First-principles data

According to DD-RSH-CAM, the point defect Au_i in zinc blende ZnSe in F-43m, cubic has a nearest-neighbour Au–Se distance, charge state +1 of 2.41 angstrom, a nearest-neighbour Au–Se distance, charge state 0 of 2.38 angstrom and a nearest-neighbour Au–Zn distance, charge state -1 of 2.46 angstrom.
At the DD-RSH-CAM level, interstitial Au in rhombohedral Bi2Se3 in R-3m shows a nearest-neighbour Au–Se distance, charge state +1 of 2.46 angstrom.
At the r2SCAN level, the point defect Au_i in MgZn3Se4 in P-43m, cubic (an ordered alloy) shows a nearest-neighbour Au–Se distance, charge state +1 of 2.39 angstrom and a nearest-neighbour Au–Zn distance, charge state -1 of 2.69 angstrom.